bare monoclinic HfO2(-111), Ge atom (in Cl3Ge; bonded to 3 Cl, and to O of the surface) of reacted GeCl4 (split into Cl3Ge (on Hf and O) and Cl (on Hf)), coverage 0.76 per nm² by r2SCAN ΔSCF on r2SCAN+rVV10 geometries (remark: not checked against measurements; a 3p hole stands in for the 3d one; other products may be lower) => Ge 3d5/2 binding-energy shift excluding final-state relaxation, relative to Ge coordinated to 4 Cl in gaseous GeCl4 0.04 eV